Simulation summary

## Nb2W3 (Fmmm), (010) surface, 4.5 Å film
DFT (PBE) results
vacuum work function: 4.5 eV

## Cu3Au-type Ir₃Zr(111) slab, 9.2 Å thin film
DFT (PBE) results
vacuum work function: 4.7 eV

## TiMo2S4 (C2/m), (010) surface, 4.7 Å film
DFT (r2SCAN) results
vacuum work function: 4.7 eV

## MgW(100) slab (Cmmm, No. 65), 11.8 Å thin film
DFT (LDA) results
vacuum work function: 3.3 eV

## niobium tetratelluride(110) slab (P4/mcc, No. 124), 9.2 Å thin film
DFT (PBEsol) results
vacuum work function: 4.1 eV

## nickel germanide(010) slab (Pmmn, No. 59), 10.1 Å thin film
DFT (PBEsol) results
vacuum work function: 4.7 eV

## S₄SnTi (P2/m, No. 10), freestanding sheet, layer count 1
DFT (PBE) results
remark: doubtful
vacuum work function: 6.3 eV

## CaGe₂Pd₂(100) slab (I4/mmm, No. 139), 4.3 Å thin film
DFT (PBEsol) results
vacuum work function: 4.1 eV

## NbNi3 (Pmmn), (100) surface, 8.4 Å film
r2SCAN+rVV10 results
vacuum work function: 4.9 eV

## NbO₄Ti(100) slab (Cmmm, No. 65), 10.0 Å thin film
DFT (PBEsol) results
vacuum work function: 4.8 eV

## InLaPt(101̄0) slab (P6̄2m, No. 189), 13.4 Å thin film
DFT (PBE) results
vacuum work function: 2.9 eV

## ordered Hf₀.₆Zr₀.₄(001) slab (C2/m, No. 12), 21.7 Å thin film
DFT (LDA) results
vacuum work function: 3.3 eV